At the ωB97X-D3(BJ) level, gaseous MoH2(EtCp)2 shows a dipole moment of 0.99 D.

According to ωB97M-V without VV10//ωB97X-D3(BJ), gaseous Sc(NH2)(NEtMe)2 (name: amidobis(ethylmethylamido)scandium) has a dipole moment of 0.11 D.

At the rev-vdW-DF2 level, gaseous AgC5ClF6N2, the monomer of Ag3(C5ClF6N2)3 (C5ClF6N2 has SMILES FC(F)(F)c1n[n-]c(C(F)(F)F)c1Cl) (from the crystal with space group Pbca, 8 formula units per primitive cell, an ordered model of a disordered crystal) shows a dipole moment of 7.89 D.

At the ωB97X-D3(BJ) level, gaseous Ru(MeCp)I shows a dipole moment of 4.77 D.

According to rev-vdW-DF2, gaseous Lu(bipy)(C6H9O2)3 (C6H9O2 has SMILES CCC(=O)C=C(C)[O-]) (from the P21/c structure with 4 formula units per primitive unit cell, hypothetical, modelled on the Er analogue's crystal packing) has a dipole moment of 5.92 D, an average Lu–O bond length of 2.254 angstrom and an average Lu–N bond length of 2.519 angstrom.

At the ωB97X-D3(BJ) level, gaseous SiH(CH3)(OH)2 shows a dipole moment of 0.90 D.

At the ωB97X-D3(BJ) level, gaseous GeH3NHN(CH3)2 shows a dipole moment of 1.40 D.

According to ωB97X-D3(BJ), gaseous RhI3 has a dipole moment of 1.63 D.

According to ωB97X-D3(BJ), gaseous RhH(C2H4)Cp(SH) has a dipole moment of 4.09 D.

According to ωB97X-D3(BJ), gaseous WO(OH)F3 has a dipole moment of 2.34 D.

According to ωB97M-V without VV10//ωB97X-D3(BJ), gaseous ZrPh(OMe)3 (name: trimethoxo(phenyl)zirconium) has a dipole moment of 2.25 D.

According to ωB97X-D3(BJ), gaseous Mo(SiHCl2)Cp(CO)3 has a dipole moment of 4.82 D.

At the ωB97X-D3(BJ) level, gaseous Zr(CH3)4 shows a dipole moment of 0.01 D.

According to rev-vdW-DF2, gaseous Mg2(tBu)4 (from the crystal structure (P21/c, Z = 4, primitive cell)) has a dipole moment of 3.98 D, an average Mg–C bond length of 2.254 angstrom and an average bridged Mg–Mg distance of 2.651 angstrom.

At the ωB97X-D3(BJ) level, gaseous WOI4 shows a dipole moment of 0.79 D.

According to ωB97X-D3(BJ), gaseous IrH2(CH3)(PF3)3 has a dipole moment of 0.91 D.

According to rev-vdW-DF2, gaseous La2(C5H4Me)4(OiPr)2 (from the crystal with space group P21/c, 2 formula units per primitive cell, hypothetical packing copied from the Y analogue) has a dipole moment of 0.00 D, an average La–O bond length of 2.390 angstrom, an average La–C bond length of 2.832 angstrom and an average bridged La–La distance of 3.789 angstrom.